* Zn5Ga2 in Ibam: DFT (r2SCAN) DOS at the Fermi level 0.27 per eV per atom
* Ba2AgIrO6 in Fm-3m: DFT (r2SCAN) number of electrons in occupied 4d states per Ag atom 9.4, occupied Ag 4d band center relative to the Fermi level -3.04 eV, number of electrons in occupied 5p states per Ba atom 5.9, occupied Ba 5p band center relative to the Fermi level -11.27 eV, number of electrons in occupied 5d states per Ir atom 6.0, occupied Ir 5d band center relative to the Fermi level -5.01 eV
* YSc2Mg3 in P4/mmm: DFT (r2SCAN) normalized volume derivative of the magnetic moment, (V/M)(dM/dV) 1.21, bulk modulus B 48.6 GPa
* Ca2MnSbO6 in P-1: r2SCAN+U shifted to the HSE06 gap index of refraction at 45° to the a-axis for a wavelength of 589 nm 1.99, index of refraction at 46° to the a-axis for a wavelength of 589 nm 2.11, n(589 nm) at 34° from c 2.11
* Ti3Ir2Zn in P-3m1: DFT (r2SCAN) 450 nm reflectance 47 %, 550 nm reflectance 48 %, 633 nm reflectance 57 %, 650 nm reflectance 57 %
* K2BiIO6 in Fm-3m: DFT (r2SCAN) electron band mass 0.31 m_0
* SrPt2Ge2 in P4/nmm: DFT (r2SCAN) DOS at the Fermi level 0.42 per eV per atom
* YScSb2 in R-3m: r2SCAN+rVV10 K_0 69 GPa